First-principles data

ωB97M-V/SMD//B3LYP-D4 predicts that the second intermediate in Y–O bond cleavage of YCl2(H2O)-OY(OH)2(H2O) (Y2O3 cluster model) by HCl in water (3 further explicit waters, etchant at 1 mol/L, its parts already together, a path on which the metal first binds the new group; at this point: with the bond whole and a new group other than water on the metal) has an Y-O WBO (bond to leaving group) of 0.23, a central Y atomic charge (IAO) of 1.13 e and a charge of the departing O atom in the intrinsic atomic orbital basis of -0.67 e.
ωB97M-V/SMD//B3LYP-D4 predicts that the first transition state in the aqueous cleavage of the Y-O bond of Y(OH)2(H2O)-OSi(OH)3 (a cluster model of a silicate of Y) by HF (3 further explicit waters, etchant at 1 mol/L, a path on which the metal first binds the new group; at this point: Y-F forms) has an Y-O WBO (bond to leaving group) of 0.66, a central Y atomic charge (IAO) of 1.51 e, a charge of the departing O atom in the intrinsic atomic orbital basis of -1.00 e and a Wiberg bond order (WBO) of the forming yttrium–fluorine bond of 0.09.